We ran PBE+D3(BJ) on CsCdF2I [Pmmm] (-0.5% biaxial strain in the (001) plane) and found that its reciprocal of the direction-averaged inverse hole effective mass is 0.676 m_e, its E_strained − E_unstrained is 0.073 meV per atom and its direction-averaged in-plane stress σip (positive for tension) is -0.315 GPa.
We ran GLLB-SC on rhombohedral S3SnSr [R3m] and found that its reciprocal of the direction-averaged inverse hole effective mass is 1.401 m_e.
We ran r2SCAN on monoclinic BiNaO6Ti2 [C2/m] ((100) biaxial strain, ε = -1%) (remark: doubtful) and found that its reciprocal of the direction-averaged inverse hole effective mass is 1.852 m_e.
When Ba2ZrTiO6 [P4/mmm] (+3% uniaxial strain along [001]) is calculated with PBEsol (remark: doubtful), the reciprocal of the direction-averaged inverse hole effective mass is 1.417 m_e.
When trigonal BaCaGe2MgO8Sr [P3m1] is calculated with PBE (remark: doubtful), the reciprocal of the direction-averaged inverse hole effective mass is 1.732 m_e.
We ran LDA on orthorhombic Cd3MnTe4 [Pmm2] ((001) biaxial strain, ε = +4.5%) and found that its reciprocal of the direction-averaged inverse hole effective mass is 0.212 m_e and its maximum site-projected spin moment is 4.363 μB.
When orthorhombic AlKO6Zr2 [Amm2] is calculated with r2SCAN (remark: doubtful), the reciprocal of the direction-averaged inverse hole effective mass is 2.510 m_e.
When cubic O6Pb2SnZr [Fm-3m] is calculated with PBE (remark: doubtful), the reciprocal of the direction-averaged inverse hole effective mass is 1.614 m_e.
When Al8Te2Se3S3 [Cm] (-2.25% biaxial strain in the (100) plane) is calculated with r²SCAN+D3(BJ), the reciprocal of the direction-averaged inverse hole effective mass is 0.362 m_e, the E_strained − E_unstrained is 10.15 meV per atom and the direction-averaged in-plane stress σip (positive for tension) is -2.928 GPa.
When orthorhombic BGa2P3 [Imm2] is calculated with RPBE, the reciprocal of the direction-averaged inverse hole effective mass is 0.250 m_e.
When orthorhombic O6Sn5Zn [Pmm2] is calculated with r²SCAN+D3(BJ) (remark: doubtful: the gap is so narrow that the bands may be inverted), the reciprocal of the direction-averaged inverse hole effective mass is 0.764 m_e.
When cubic BiLi5O [F-43m] (at 2 GPa) is calculated with PBE+D3(BJ), the reciprocal of the direction-averaged inverse hole effective mass is 0.130 m_e.